Within TASK, the (110) surface of ZrPbO4 (space group I41md) (12.3 Å film) is found to have an E_vac − E_CBM of 5.75 eV.
Within r2SCAN, K2VCl3F (010) (space group No. 71) (7.3 Å film) (remark: not the ground state) is found to have an E_vac − E_CBM of 1.98 eV.
Within PBEsol, BeHg4Te5 (010) (space group No. 8) (8.9 Å film) is found to have an E_vac − E_CBM of 4.12 eV.
Within HSEsol, In4GaP5 (100) (space group No. 119) (4.1 Å film) is found to have an E_vac − E_CBM of 3.66 eV.
Within HISS+SOC, NaLi2Sb (110) (space group No. 225) (21.5 Å film) is found to have an E_vac − E_CBM of 2.52 eV.
GeSi2O6 (001) (space group No. 15) (9.0 Å film) was studied in PBEsol, where its E_vac − E_CBM equals 5.90 eV.
YSc2InN4 (110) (space group No. 74) (11.5 Å film) was studied in PBEsol, where its E_vac − E_CBM equals 2.72 eV.
An atomically thin sheet of W2S3Te was studied in HISS (remark: doubtful), where its E_vac − E_CBM equals 4.26 eV.
Within optB88-vdW, a (11-20) thin film of MgZn3Te4 (about 11 Å thick) is found to have an E_vac − E_CBM of 3.29 eV.
Within HSEsol, a sheet of MnAs2F12 (space group P-1) (1 layer) is found to have an E_vac − E_CBM of 4.93 eV.
An atomically thin sheet of Hf2TiS4Se2 (space group No. 12) (2 layers) was studied in HSE06+D3, where its E_vac − E_CBM equals 5.22 eV.
Ge3O4 (010) (space group No. 55) (12.5 Å film) was studied in r2SCAN+rVV10, where its E_vac − E_CBM equals 3.96 eV.
BiGaSe3 (010) (space group No. 11) (3.9 Å film) was studied in LDA, where its E_vac − E_CBM equals 3.88 eV.
CdHg2Zn2Se5 (100) (space group No. 44) (4.2 Å film) was studied in SG4, where its E_vac − E_CBM equals 3.75 eV.
Within LDA, a (100) thin film of AgZnVO4 (about 8 Å thick) is found to have an E_vac − E_CBM of 5.24 eV.
Within HSE06, RbAuS2 (100) (space group No. 63) (11.4 Å film) is found to have an E_vac − E_CBM of 3.29 eV.
Within r2SCAN, ZnAlSbTe (11-20) (space group No. 160) (6.5 Å film) is found to have an E_vac − E_CBM of 4.47 eV.
Within vdW-DF-cx, Sb2OS2 (110) (space group No. 36) (11.1 Å film) is found to have an E_vac − E_CBM of 4.02 eV.
Within sX-LDA, the (11-20) surface of Cs3RbK2Sb2 (space group P3m1) (12.3 Å film) (remark: doubtful) is found to have an E_vac − E_CBM of 2.19 eV.
Within LDA, LaSO (110) (space group No. 64) (8.0 Å film) is found to have an E_vac − E_CBM of 2.05 eV.
Within HSE06, Rb2CdSnCl6 (10-10) (space group No. 148) (4.4 Å film) is found to have an E_vac − E_CBM of 2.13 eV.
Within PBEsol, Sr2Mn2SnO8 (110) (space group No. 12) (5.2 Å film) is found to have an E_vac − E_CBM of 3.36 eV.
A (10-11) thin film of ZrGe2O6 (about 12 Å thick (on the ordered crystal's own axes), with S for the outermost O) was studied in PBEsol, where its E_vac − E_CBM equals 3.95 eV.
Within PBEsol, Be2HgZnS4 (010) (space group No. 8) (5.5 Å film) is found to have an E_vac − E_CBM of 3.94 eV.
Within optPBE-vdW, the (101) surface of Cs2TeCl4I2 (space group I4/mmm) (6.3 Å film) is found to have an E_vac − E_CBM of 3.65 eV.
Th2N2S (11-20) (space group No. 164) (8.0 Å film) was studied in HSE06, where its E_vac − E_CBM equals 1.76 eV.
RbTlCdSe2 (010) (space group No. 12) (6.6 Å film) was studied in PBEsol+D3(BJ), where its E_vac − E_CBM equals 2.29 eV.
FrAsH (010) (space group No. 12) (5.7 Å film) was studied in r2SCAN, where its E_vac − E_CBM equals 0.73 eV.
The (110) surface of CuBiSF2 (space group Cmcm) (11.0 Å film) was studied in AM05, where its E_vac − E_CBM equals 3.28 eV.
NaLiSeO4 (100) (space group No. 82) (5.3 Å film) was studied in r2SCAN, where its E_vac − E_CBM equals 1.88 eV.
Within PBEsol, the (010) surface of Al5PAsSb3 (space group Imm2) (8.4 Å film) is found to have an E_vac − E_CBM of 4.31 eV.
Within rVV10, an atomically thin sheet of InGa3Se3S (space group No. 6) (1 layer) is found to have an E_vac − E_CBM of 4.56 eV.